Computed values

PBEsol+DMFT gives monoclinic La₃Ru₂Sn₃ [C2/m, monoclinic] a calculated band gap of 0.0 eV. PBEsol predicts that orthorhombic Sc₂VAsO₈ [Amm2, orthorhombic] (+1.5% biaxial strain in the (001) plane) has a median energy of the optical transitions of 6.902 eV, an energy relative to the unstrained cell of 2.984 meV/atom and a mean in-plane stress, positive in tension of 2.638 GPa.